## monoclinic zirconia (P2₁/c, No. 14), C interstitial (Cᵢ), spin magnetic moments of 0 and 1 μB in charge states +2 and +1, respectively
r2SCAN meta-GGA results
remark: one charge is never the lowest (negative U); from an extrapolated curve; such barriers missed their lab check, and real ones can be far lower
classical electron capture barrier at charge +2 from the configuration coordinate diagram: 0.02 eV

## gallium nitride, Be-Mg pair (Be_Ga–Mg_Ga), spin magnetic moments of 1 and 0 μB in charge states +1 and 0, respectively
DD-r2SCAN results
remark: one charge is never the lowest (negative U); the spin is unsure; such barriers missed their lab check, and real ones can be far lower
classical electron capture barrier at charge +1 from the configuration coordinate diagram: 0.96 eV

## rutile TiO2 (P42/mnm), vanadium (V, which isn't a vacancy) on Ti's site, net spin 0 μB at charge +1 and 1 μB at charge 0
HISS results
remark: depends on the cell's size; the host also self-traps holes; such barriers missed their lab check, and real ones can be far lower
classical barrier to hole trapping by the defect in charge state 0, from configuration-coordinate curves: 0.06 eV
Marcus activation energy for hole capture by the defect in charge state 0: 0.01 eV

## bixbyite yttrium oxide, Ca substitutional on Y (Ca_Y), on Y bonded to 6 O at 2.28 Å on average, magnetization 2 μB per cell at charge +1 and 1 μB per cell at charge 0
HSE06 hybrid DFT results
remark: the same atoms are lower as another defect; the carrier changes its orbital on the way; the host also self-traps holes; from an extrapolated curve; such barriers missed their lab check, and real ones can be far lower
classical barrier to hole trapping by the defect in charge state 0, from configuration-coordinate curves: 0.11 eV
Marcus activation energy for hole capture by the defect in charge state 0: 0.12 eV

## quartz-type germanium dioxide, F substitutional on O (F_O), spin magnetic moments of 0 and 1 μB in charge states +1 and 0, respectively
HISS results
remark: one charge is never the lowest (negative U); one vibration describes it poorly; from an extrapolated curve; such barriers missed their lab check, and real ones can be far lower
classical electron capture barrier at charge +1 from the configuration coordinate diagram: 0.14 eV
ΔE_b for e⁻ capture (Marcus), initial charge state +1: 0.12 eV
Marcus activation energy for hole capture by the defect in charge state 0: 0.98 eV

## m-hafnium oxide, Fe interstitial (Feᵢ), spin magnetic moments of 3 and 4 μB in charge states +3 and +2, respectively
HSE06 hybrid DFT results
remark: a lower electronic state was found; from an extrapolated curve; such barriers missed their lab check, and real ones can be far lower
classical electron capture barrier at charge +3 from the configuration coordinate diagram: 1.15 eV

## silicon, Tc on a lattice site (Tc_Si), spin magnetic moments of 1 and 0 μB in charge states 0 and -1, respectively
HISS results
remark: such barriers missed their lab check, and real ones can be far lower
classical electron capture barrier at charge 0 from the configuration coordinate diagram: 1.08 eV
ΔE_b for e⁻ capture (Marcus), initial charge state 0: 1.12 eV
Marcus activation energy for hole capture by the defect in charge state -1: 1.78 eV

## zinc-blende GaAs (F-43m), interstitial W, net spin 2 μB at charge +2 and 1 μB at charge +1
HSE06 hybrid DFT results
remark: from an extrapolated curve; such barriers missed their lab check, and real ones can be far lower
classical electron capture barrier at charge +2 from the configuration coordinate diagram: 0.71 eV
classical barrier to hole trapping by the defect in charge state +1, from configuration-coordinate curves: 0.15 eV

## ordered Hf₀.₅Zr₀.₅O₂ (Pc, No. 7), Si substitutional on Hf (Si_Hf), spin state with total moment 0 μB for defect charge 0 and 1 μB for defect charge -1, metastable form of the defect at charge 0
r2SCAN meta-GGA results
remark: the host also self-traps holes; such barriers missed their lab check, and real ones can be far lower
classical barrier to hole trapping by the defect in charge state -1, from configuration-coordinate curves: 2.05 eV

## beta-silicon nitride, B-O pair (B_Si–O_N), on N bonded to 3 Si at 1.73 Å on average, magnetization 0 μB per cell at charge 0 and 1 μB per cell at charge -1
DD-r2SCAN results
remark: one charge is never the lowest (negative U); such barriers missed their lab check, and real ones can be far lower
classical electron capture barrier at charge 0 from the configuration coordinate diagram: 0.01 eV
ΔE_b for e⁻ capture (Marcus), initial charge state 0: 0.04 eV

## aluminum nitride, vanadium substitutional on Al, spin magnetic moments of 0 and 1 μB in charge states +2 and +1, respectively
r2SCAN meta-GGA results
remark: such barriers missed their lab check, and real ones can be far lower
classical barrier to hole trapping by the defect in charge state +1, from configuration-coordinate curves: 0.08 eV
Marcus activation energy for hole capture by the defect in charge state +1: 0.07 eV

## A-type lanthanum oxide, Ni substitutional on La (Ni_La), spin magnetic moments of 6 and 5 μB in charge states +3 and +2, respectively
r2SCAN meta-GGA results
remark: the same atoms are lower as another defect; the spin is unsure; one charge would lose its carrier to a band; the host also self-traps holes; from an extrapolated curve; such barriers missed their lab check, and real ones can be far lower
classical barrier to hole trapping by the defect in charge state +2, from configuration-coordinate curves: 0.21 eV
Marcus activation energy for hole capture by the defect in charge state +2: 0.21 eV

## 3C-silicon carbide, Mn substitutional on Si (Mn_Si), spin magnetic moments of 4 and 5 μB in charge states -1 and -2, respectively
HSE06 hybrid DFT results
remark: such barriers missed their lab check, and real ones can be far lower
classical electron capture barrier at charge -1 from the configuration coordinate diagram: 0.05 eV
ΔE_b for e⁻ capture (Marcus), initial charge state -1: 0.05 eV
Marcus activation energy for hole capture by the defect in charge state -2: 2.30 eV

## beta-gallium oxide (C2/m, No. 12), Sn-vacancy pair (Sn_Ga–V_O), occupying the Ga(6 O, mean 2.00 Å) and O(4 Ga, mean 2.01 Å) sites, net magnetization 1 μB in charge state +2 and 0 μB in charge state +1, metastable configuration in charge states +2 and +1
HISS results
remark: one charge is never the lowest (negative U); the pair isn't bound at some charges; the host also self-traps holes; such barriers missed their lab check, and real ones can be far lower
classical barrier to hole trapping by the defect in charge state +1, from configuration-coordinate curves: 0.61 eV
Marcus activation energy for hole capture by the defect in charge state +1: 0.58 eV

## zircon-type hafnium silicate, vanadium substitutional on Hf, spin magnetic moments of 1 and 2 μB in charge states 0 and -1, respectively
HISS results
remark: the carrier changes its orbital on the way; from an extrapolated curve; such barriers missed their lab check, and real ones can be far lower
classical barrier to hole trapping by the defect in charge state -1, from configuration-coordinate curves: 0.64 eV

## IGZO (P2/m, No. 10), Mg-vacancy pair (Mg_Zn–V_Zn), ordered-cation model, N↑ − N↓ equivalent to 1 μB at q = -1 and 0 μB at q = -2
r2SCAN meta-GGA results
remark: one charge is never the lowest (negative U); such barriers missed their lab check, and real ones can be far lower
classical electron capture barrier at charge -1 from the configuration coordinate diagram: 0.40 eV

## quartz (silica) (P3₂21, No. 154), As-Zr pair (As_Si–Zr_Si), spin magnetic moments of 0 and 1 μB in charge states +1 and 0, respectively
HISS results
remark: one charge is never the lowest (negative U); one vibration describes it poorly; such barriers missed their lab check, and real ones can be far lower
classical barrier to hole trapping by the defect in charge state 0, from configuration-coordinate curves: 0.59 eV
Marcus activation energy for hole capture by the defect in charge state 0: 0.33 eV

## cadmium telluride, Ta substitutional on Cd (Ta_Cd), spin magnetic moments of 0 and 1 μB in charge states +3 and +2, respectively
HSE06 hybrid DFT results
remark: from an extrapolated curve; such barriers missed their lab check, and real ones can be far lower
classical electron capture barrier at charge +3 from the configuration coordinate diagram: 0.80 eV

## cubic scandium oxide, N substitutional on O (N_O), spin magnetic moments of 1 and 0 μB in charge states 0 and -1, respectively
r2SCAN meta-GGA results
remark: from an extrapolated curve; such barriers missed their lab check, and real ones can be far lower
classical barrier to hole trapping by the defect in charge state -1, from configuration-coordinate curves: 0.07 eV

## germanium, C-C pair (C_Ge–C_Ge), spin magnetic moments of 0 and 1 μB in charge states 0 and -1, respectively
HISS results
remark: a lower electronic state was found; the pair isn't bound at some charges; one vibration describes it poorly; such barriers missed their lab check, and real ones can be far lower
classical barrier to hole trapping by the defect in charge state -1, from configuration-coordinate curves: 0.22 eV

## BN (F-43m), Cu on B's site, net spin 1 μB at charge -1 and 0 μB at charge -2
r2SCAN meta-GGA results
remark: such barriers missed their lab check, and real ones can be far lower
classical electron capture barrier at charge -1 from the configuration coordinate diagram: 1.21 eV
ΔE_b for e⁻ capture (Marcus), initial charge state -1: 1.27 eV

## cubic BAs (F-43m), Ti on B's site, net spin 1 μB at charge 0 and 2 μB at charge -1
HISS results
remark: such barriers missed their lab check, and real ones can be far lower
classical electron capture barrier at charge 0 from the configuration coordinate diagram: 2.44 eV

## α-Al2O3 (R-3c), F on O's site, net spin 0 μB at charge +1 and 1 μB at charge 0
DD-r2SCAN results
remark: one charge is never the lowest (negative U); from an extrapolated curve; such barriers missed their lab check, and real ones can be far lower
classical electron capture barrier at charge +1 from the configuration coordinate diagram: 0.27 eV
ΔE_b for e⁻ capture (Marcus), initial charge state +1: 0.28 eV

## magnesium oxide, Pd substitutional on Mg (Pd_Mg), spin magnetic moments of 0 and 1 μB in charge states +2 and +1, respectively
HISS results
remark: the carrier changes its orbital on the way; such barriers missed their lab check, and real ones can be far lower
classical barrier to hole trapping by the defect in charge state +1, from configuration-coordinate curves: 0.06 eV
Marcus activation energy for hole capture by the defect in charge state +1: 0.04 eV

## indium phosphide, Rh substitutional on In (Rh_In), spin magnetic moments of 2 and 3 μB in charge states 0 and -1, respectively
r2SCAN meta-GGA results
remark: the spin is unsure; from an extrapolated curve; such barriers missed their lab check, and real ones can be far lower
classical barrier to hole trapping by the defect in charge state -1, from configuration-coordinate curves: 0.57 eV

## zinc telluride, vacancy on the Te sublattice (V_Te), spin magnetic moments of 1 and 0 μB in charge states +1 and 0, respectively
HISS results
remark: one charge is never the lowest (negative U); one vibration describes it poorly; from an extrapolated curve; such barriers missed their lab check, and real ones can be far lower
classical barrier to hole trapping by the defect in charge state 0, from configuration-coordinate curves: 0.01 eV
Marcus activation energy for hole capture by the defect in charge state 0: 0.02 eV

## zinc oxide, Mo substitutional on Zn (Mo_Zn), spin magnetic moments of 1 and 2 μB in charge states +3 and +2, respectively
HSE06 hybrid DFT results
remark: from an extrapolated curve; such barriers missed their lab check, and real ones can be far lower
classical electron capture barrier at charge +3 from the configuration coordinate diagram: 0.03 eV
classical barrier to hole trapping by the defect in charge state +2, from configuration-coordinate curves: 0.00 eV

## CaF2 (Fm-3m), vacancy of Ca, net spin 1 μB at charge -1 and 0 μB at charge -2
DD-r2SCAN results
remark: one vibration describes it poorly; from an extrapolated curve; such barriers missed their lab check, and real ones can be far lower
classical barrier to hole trapping by the defect in charge state -2, from configuration-coordinate curves: 0.31 eV

## bixbyite In2O3 (Ia-3), Ga on In's site next to a vacancy of In, on the In site with 6 O neighbours at a mean 2.19 Å and the In site with 6 O neighbours at a mean 2.19 Å, net spin 2 μB at charge +1 and 1 μB at charge 0
HISS results
remark: the same atoms are lower as another defect; the host also self-traps holes; from an extrapolated curve; such barriers missed their lab check, and real ones can be far lower
classical barrier to hole trapping by the defect in charge state 0, from configuration-coordinate curves: 0.01 eV

## cubic diamond (carbon), Ge-Mg pair (Ge_C–Mg_C), spin magnetic moments of 0 and 1 μB in charge states 0 and -1, respectively
HISS results
remark: it has rearranged away from the named sites; the carrier changes its orbital on the way; from an extrapolated curve; such barriers missed their lab check, and real ones can be far lower
classical electron capture barrier at charge 0 from the configuration coordinate diagram: 0.16 eV